{"compound": "InSb2AlAs4", "space_group": "I-4", "method": "TM", "density of states N(E) averaged over approximately E_F ± 0.4 eV [states/eV per atom]": 0.451}
{"compound": "Ba2SrZn2Ga2", "space_group": "R-3m", "method": "r2SCAN", "density of states N(E) averaged over approximately E_F ± 0.4 eV [states/eV per atom]": 0.776}
{"compound": "Sc2PtPd", "space_group": "P4/mmm", "system": "neutral antisite Pd on the Pt sublattice, 32-atom host supercell", "method": "HSE06", "density of states N(E) averaged over approximately E_F ± 0.4 eV [states/eV per atom]": 0.482}
{"compound": "CsCl-type PdIn", "system": "substitutional Fe impurity at the Pd site, 12.5% Fe doping", "method": "HSE06", "density of states N(E) averaged over approximately E_F ± 0.4 eV [states/eV per atom]": 0.291, "spin polarisation near the Fermi level [%]": -6.55, "max. atomic spin moment m_s [Bohr magnetons]": 2.922}